Within transition-state theory on rev-vdW-DF2 on r²SCAN+rVV10 geometries, one Cl2 molecule in amorphous SiOCN with 11% H (modelled as Si40O40N18C10H14) (remark: not checked against measurements; the glass is a bond-switching model; for the intact gas, which may also react with the glass; may be too low, as a cell with no path isn't counted; uncertain by an order of magnitude or more; a real film may be far more permeable) is found to have a lg P at 200 °C (permeability P in mol/(m·s·Pa), dilute permeant, median over 2 cells) of -22.5 and a lg P at 400 °C (permeability P in mol/(m·s·Pa), dilute permeant, median over 2 cells) of -20.6.
Within transition-state theory on r²SCAN+rVV10, one H2 molecule in densified SiO2 glass (bottleneck geometry for a single cell: centre to nearest atom of the empty glass 1.84 Å, ring composition 10 Si and 10 O, shortest guest–glass separation H···O 2.16 Å) (remark: not checked against measurements; the glass is a bond-switching model; uncertain by an order of magnitude or more; a real film may be far more permeable) is found to have a cell-specific log10 permeability (mol/(m s Pa), dilute gas, T = 25 °C) of -27.0, a cell-specific log10 permeability (mol/(m s Pa), dilute gas, T = 200 °C) of -21.9, a cell-specific log10 permeability (mol/(m s Pa), dilute gas, T = 400 °C) of -19.2 and a cell-specific log10 permeability (mol/(m s Pa), dilute gas, T = 900 °C) of -16.5.
One HF molecule in porous organosilicate glass (SiCOH) with two methyl groups to three Si (modelled as Si27C18O45H54) (at one cell's bottleneck, centred 2.25 Å from the nearest atom of the undisturbed glass, closest contact F to H 2.40 Å) was studied in transition-state theory on r²SCAN+rVV10 (remark: not checked against measurements; the glass is a bond-switching model; the top is approximate, as no saddle converged; uncertain by an order of magnitude or more; a real film may be far more permeable), where its cell-specific log10 permeability (mol/(m s Pa), dilute gas, T = 200 °C) equals -10.6 and its cell-specific log10 permeability (mol/(m s Pa), dilute gas, T = 400 °C) equals -11.3.
Within transition-state theory on PBE0-D3(BJ) on r²SCAN+rVV10 geometries, one NH3 molecule in amorphous sp²-bonded BN (remark: not checked against measurements; the glass is a bond-switching model; for the intact gas, which may also react with the glass; uncertain by an order of magnitude or more; a real film may be far more permeable; in some cells a lower path may be missing, or the barrier is only a lower bound for its path, or one of the path's saddles is unconfirmed, so the barrier may be too low) is found to have a lg P at 200 °C (permeability P in mol/(m·s·Pa), dilute permeant, median over 5 cells) of -42.3 and a lg P at 400 °C (permeability P in mol/(m·s·Pa), dilute permeant, median over 5 cells) of -34.5.
Within transition-state theory on rev-vdW-DF2 on r²SCAN+rVV10 geometries, one CH4 molecule in a-Si4O5N2 (remark: not checked against measurements; a learned potential made the glass; uncertain by an order of magnitude or more; a real film may be far more permeable) is found to have a lg P at 25 °C (permeability P in mol/(m·s·Pa), dilute permeant, median over 5 cells) of -65.1, a lg P at 200 °C (permeability P in mol/(m·s·Pa), dilute permeant, median over 5 cells) of -46.7, a lg P at 400 °C (permeability P in mol/(m·s·Pa), dilute permeant, median over 5 cells) of -37.3 and a lg P at 900 °C (permeability P in mol/(m·s·Pa), dilute permeant, median over 5 cells) of -27.7.
Within transition-state theory on r²SCAN+rVV10, one Ne atom in carbon-bridged OSG (SiCOH) with bridging CH2:O = 1:3 (model Si32C16O48H32) (bottleneck geometry for a single cell: centre to nearest atom of the empty glass 2.46 Å, ring composition 7 Si and 7 O, shortest guest–glass separation Ne···O 2.57 Å) (remark: not checked against measurements; the glass is a bond-switching model; uncertain by an order of magnitude or more; a real film may be far more permeable) is found to have a cell-specific log10 permeability (mol/(m s Pa), dilute gas, T = 25 °C) of -15.2, a cell-specific log10 permeability (mol/(m s Pa), dilute gas, T = 200 °C) of -14.6 and a cell-specific log10 permeability (mol/(m s Pa), dilute gas, T = 400 °C) of -14.3.
Within transition-state theory on r²SCAN+rVV10, one CO2 molecule in amorphous SiBCN (hydrogen content 8 at.%, cell composition Si28B24N54C8H10) (bottleneck in one cell, ring of 5 Si + 4 B + 1 C + 8 N, center 1.32 Å from the closest atom of the pristine glass, closest contact d(O–H) = 2.04 Å) (remark: not checked against measurements; the glass is a bond-switching model; may hold only below about 10^3 Pa; for the intact gas, which may also react with the glass; uncertain by an order of magnitude or more; a real film may be far more permeable) is found to have a cell-specific log10 permeability (mol/(m s Pa), dilute gas, T = 25 °C) of -28.8.
One Xe atom in amorphous silicon oxycarbide with 9% C and no H (modelled as Si42C10O64) (at one cell's bottleneck, in a ring of 6 Si, 1 C and 5 O atoms, centred 1.78 Å from the nearest atom of the undisturbed glass, closest contact Xe to O 2.57 Å) was studied in transition-state theory on r²SCAN+rVV10 (remark: not checked against measurements; the glass is a bond-switching model; uncertain by an order of magnitude or more; a real film may be far more permeable), where its cell-specific log10 permeability (mol/(m s Pa), dilute gas, T = 200 °C) equals -76.8, its cell-specific log10 permeability (mol/(m s Pa), dilute gas, T = 400 °C) equals -58.4 and its cell-specific log10 permeability (mol/(m s Pa), dilute gas, T = 900 °C) equals -39.8.
One H2O molecule in fluorinated silicate glass (SiOF) containing 7 at.% F (Si36F8O68 cell) was studied in transition-state theory on PBE0-D3(BJ) on r²SCAN+rVV10 geometries (remark: not checked against measurements; the glass is a bond-switching model; uncertain by an order of magnitude or more; a real film may be far more permeable; in some cells one of the path's saddles is unconfirmed, so the barrier may be too low), where its lg P at 200 °C (permeability P in mol/(m·s·Pa), dilute permeant, median over 5 cells) equals -16.5, its lg P at 400 °C (permeability P in mol/(m·s·Pa), dilute permeant, median over 5 cells) equals -16.0 and its lg P at 900 °C (permeability P in mol/(m·s·Pa), dilute permeant, median over 5 cells) equals -15.3.
Within transition-state theory on PBE0-D3(BJ) on r²SCAN+rVV10 geometries, one H2O molecule in amorphous silicon nitride with 20 at.% incorporated H (SiN:H, simulated as Si44N62H26) (remark: not checked against measurements; the glass is a bond-switching model; may hold only below about 10^1 Pa; for the intact gas, which may also react with the glass; may be too low, as a cell with no path isn't counted; uncertain by an order of magnitude or more; a real film may be far more permeable; in some cells the gas reacts beyond the saddle) is found to have a lg P at 25 °C (permeability P in mol/(m·s·Pa), dilute permeant, median over 4 cells) of -38.5.
Within transition-state theory on r²SCAN+rVV10, one CH4 molecule in a-C:H with a hydrogen content of 36 at.% (simulation cell C96H54) (closest guest–host pair H···H at 1.66 Å, in one cell's bottleneck centred 1.8 Å from the nearest atom of the glass without the guest) (remark: not checked against measurements; the glass is a bond-switching model; a lower path may be missing; uncertain by an order of magnitude or more; a real film may be far more permeable) is found to have a cell-specific log10 permeability (mol/(m s Pa), dilute gas, T = 25 °C) of -48.6, a cell-specific log10 permeability (mol/(m s Pa), dilute gas, T = 200 °C) of -36.3 and a cell-specific log10 permeability (mol/(m s Pa), dilute gas, T = 400 °C) of -30.0.
One NH3 molecule in a-SiCN:H with 21 at.% H (modeled as Si46N32C26H28) was studied in transition-state theory on rev-vdW-DF2 on r²SCAN+rVV10 geometries (remark: not checked against measurements; the glass is a bond-switching model; may hold only below about 10^0 Pa; for the intact gas, which may also react with the glass; uncertain by an order of magnitude or more; a real film may be far more permeable; in some cells one of the path's saddles is unconfirmed, so the barrier may be too low, or a lower path may be missing, or counted from a lower form of the glass), where its lg P at 25 °C (permeability P in mol/(m·s·Pa), dilute permeant, median over 5 cells) equals -52.1.
One H2O molecule in a-Al2SiO5 (diffusion bottleneck of a single cell, in an Al3Si4O7 ring, centered 1.45 Å from the closest atom of the guest-free glass, closest contact d(H–O) = 1.71 Å) was studied in transition-state theory on r²SCAN+rVV10 (remark: not checked against measurements; a learned potential made the glass; may hold only below about 10^-7 Pa; for the intact gas, which may also react with the glass; uncertain by an order of magnitude or more; a real film may be far more permeable), where its cell-specific log10 permeability (mol/(m s Pa), dilute gas, T = 25 °C) equals -35.5.
One N2 molecule in a-Al2O3 (single-cell bottleneck, center-to-nearest-atom distance 1.42 Å in the pristine glass, closest approach 1.99 Å between N and Al) was studied in transition-state theory on r²SCAN+rVV10 (remark: not checked against measurements; a learned potential made the glass; bonds of the glass change; for the intact gas, which may also react with the glass; one of the path's saddles is unconfirmed, so the barrier may be too low; a lower path may be missing; uncertain by an order of magnitude or more; a real film may be far more permeable), where its cell-specific log10 permeability (mol/(m s Pa), dilute gas, T = 25 °C) equals -91.3, its cell-specific log10 permeability (mol/(m s Pa), dilute gas, T = 200 °C) equals -63.5 and its cell-specific log10 permeability (mol/(m s Pa), dilute gas, T = 400 °C) equals -49.3.
One NH3 molecule in amorphous carbon-doped silicon oxide (SiCOH) with a methyl/Si molar ratio of one third (represented by Si30C10O55H30) (at the limiting constriction of one model cell, a ring with 13 Si and 13 O, centered 1.11 Å from the closest atom of the gas-free glass, tightest contact H–H at 2.08 Å) was studied in transition-state theory on r²SCAN+rVV10 (remark: not checked against measurements; the glass is a bond-switching model; may hold only below about 10^5 Pa; a lower path may be missing; the top is approximate, as no saddle converged; uncertain by an order of magnitude or more; a real film may be far more permeable), where its cell-specific log10 permeability (mol/(m s Pa), dilute gas, T = 25 °C) equals -19.9.
Within transition-state theory on r²SCAN+rVV10, one Ar atom in OSG (SiCOH) with one methyl group per Si atom (modeled as Si22C22O33H66) (single-cell bottleneck, center-to-nearest-atom distance 1.87 Å in the pristine glass, closest approach 2.63 Å between Ar and H) (remark: not checked against measurements; the glass is a bond-switching model; uncertain by an order of magnitude or more; a real film may be far more permeable) is found to have a cell-specific log10 permeability (mol/(m s Pa), dilute gas, T = 25 °C) of -16.0, a cell-specific log10 permeability (mol/(m s Pa), dilute gas, T = 200 °C) of -15.1 and a cell-specific log10 permeability (mol/(m s Pa), dilute gas, T = 400 °C) of -14.6.
Within transition-state theory on r²SCAN on r²SCAN+rVV10 geometries, one CO molecule in borophosphosilicate glass (BPSG) with 3 B and 2 P atoms per 14 Si atoms (Si28B6P4O75 cell) (remark: not checked against measurements; the glass is a bond-switching model; uncertain by an order of magnitude or more; a real film may be far more permeable; in some cells what the saddle joins is unconfirmed, or the top is approximate, as no saddle converged) is found to have a lg P at 25 °C (permeability P in mol/(m·s·Pa), dilute permeant, median over 5 cells) of -32.5, a lg P at 200 °C (permeability P in mol/(m·s·Pa), dilute permeant, median over 5 cells) of -26.1, a lg P at 400 °C (permeability P in mol/(m·s·Pa), dilute permeant, median over 5 cells) of -22.8 and a lg P at 900 °C (permeability P in mol/(m·s·Pa), dilute permeant, median over 5 cells) of -19.4.
Within transition-state theory on r²SCAN on r²SCAN+rVV10 geometries, one Ne atom in amorphous SiC:H dielectric whose H atomic fraction is 42% (represented by Si40C44H60) (remark: not checked against measurements; the glass is a bond-switching model; uncertain by an order of magnitude or more; a real film may be far more permeable) is found to have a lg P at 25 °C (permeability P in mol/(m·s·Pa), dilute permeant, median over 5 cells) of -30.4, a lg P at 200 °C (permeability P in mol/(m·s·Pa), dilute permeant, median over 5 cells) of -24.3 and a lg P at 400 °C (permeability P in mol/(m·s·Pa), dilute permeant, median over 5 cells) of -21.2.
One triplet O2 molecule in amorphous Si2N2O (at one cell's bottleneck, centred 1.92 Å from the nearest atom of the undisturbed glass, closest contact O to Si 1.99 Å) was studied in transition-state theory on r²SCAN+rVV10 (remark: not checked against measurements; a learned potential made the glass; the search can miss sites where the gas takes an electron or reacts; for the intact gas, which may also react with the glass; the gas reacts beyond the saddle; the gas is partly an ion, which semilocal DFT favours; some of the gas's spin passes to the glass; uncertain by an order of magnitude or more; a real film may be far more permeable), where its cell-specific log10 permeability (mol/(m s Pa), dilute gas, T = 25 °C) equals -57.1, its cell-specific log10 permeability (mol/(m s Pa), dilute gas, T = 200 °C) equals -41.9, its cell-specific log10 permeability (mol/(m s Pa), dilute gas, T = 400 °C) equals -34.1 and its cell-specific log10 permeability (mol/(m s Pa), dilute gas, T = 900 °C) equals -26.2.
Within transition-state theory on r²SCAN+rVV10, one CO molecule in a-SiCN:H with 39 at.% H (modeled as Si36N22C28H54) (remark: not checked against measurements; the glass is a bond-switching model; for the intact gas, which may also react with the glass; uncertain by an order of magnitude or more; a real film may be far more permeable; in some cells the gas only turns or shifts at the saddle) is found to have a lg P at 25 °C (permeability P in mol/(m·s·Pa), dilute permeant, median over 5 cells) of -22.2, a lg P at 200 °C (permeability P in mol/(m·s·Pa), dilute permeant, median over 5 cells) of -19.5 and a lg P at 400 °C (permeability P in mol/(m·s·Pa), dilute permeant, median over 5 cells) of -18.1.
Within transition-state theory on r²SCAN+rVV10, one H2O molecule in amorphous SiO2 with one OH group to six Si (modelled as Si36O75H6) (remark: not checked against measurements; the glass is a bond-switching model; may hold only below about 10^1 Pa; uncertain by an order of magnitude or more; a real film may be far more permeable; in some cells a lower path may be missing) is found to have a lg P at 25 °C (permeability P in mol/(m·s·Pa), dilute permeant, median over 5 cells) of -18.7.
One CO2 molecule in PSG with a cation fraction P/(P + Si) of 1/9 (model Si32P4O74) was studied in transition-state theory on r²SCAN on r²SCAN+rVV10 geometries (remark: not checked against measurements; the glass is a bond-switching model; may hold only below about 10^4 Pa; uncertain by an order of magnitude or more; a real film may be far more permeable; in some cells what the saddle joins is unconfirmed, or the barrier is only a lower bound for its path), where its lg P at 25 °C (permeability P in mol/(m·s·Pa), dilute permeant, median over 5 cells) equals -34.0.